Simulation summary

| Compound | Symmetry | Functional | States at the Fermi level [per eV per atom] |
|---|---|---|---|
| BaPd6O12 | C2/m, no. 12 | DFT (r2SCAN) | 0.34 |
| KIrO3 | Pn-3, no. 201 | DFT (r2SCAN) | 0.29 |